crystal, space group, case, functional, result
Ti3VRh4, I4/mmm, -, PBEsol, V/N 14.2 Å³/atom
ilmenite-type O3SiZn, R-3, +3.6% uniaxial strain along [0001], HSE06, "calculated E_g (direct) 5.663 eV; E_strained − E_unstrained 9.707 meV per atom; σ (uniaxial, tension positive) 9.359 GPa"